Simulation summary

With r²SCAN, we obtain for cubic tricopper silicide (Cu3Si) in #221 an elastic constant C11 of 224 GPa, an elastic constant C12 of 134 GPa and an elastic constant C44 of 86.4 GPa.

Calculations on tetragonal SrCaRuO4 in #107 with r²SCAN yield an elastic constant C11 of 325 GPa, an elastic constant C12 of 56.8 GPa, an elastic constant C13 of 85.6 GPa, an elastic constant C33 of 265 GPa, an elastic constant C44 of 57.3 GPa and an elastic constant C66 of 50.2 GPa.

With r²SCAN, we obtain for In2Ti2O7 in C2/m an elastic constant C46 of 7.4 GPa.

Calculations on Sc6Ni5 in Immm with r²SCAN yield an elastic constant C44 of 30.6 GPa, an elastic constant C55 of 50.2 GPa and an elastic constant C66 of 36.9 GPa.